{"formula": "Fe-doped 2H-MoS₂ (P63/mmc) with 4.17% of Mo sites substituted (7.7×10²⁰ cm⁻³)", "case": "bulk layered crystal, periodic array of neutral dopants, at the undoped r2SCAN+rVV10 lattice, site symmetry mm2, no spin-orbit coupling", "xc": "TASK on r2SCAN+rVV10 geometries", "remark": "not checked against measurements; another form is close in energy, and other methods may prefer it", "calculated mean energy of the minority-spin Fe d level in the gap (above the valence band edge) [eV]": 1.03, "calculated bottom of the minority-spin Fe d level in the gap (above the valence band edge) [eV]": 0.62, "calculated top of the minority-spin Fe d level in the gap (above the valence band edge) [eV]": 1.19, "filling of the minority-spin Fe d level in the gap [%]": 0.0, "share on Fe of the minority-spin Fe d level in the gap [%]": 49}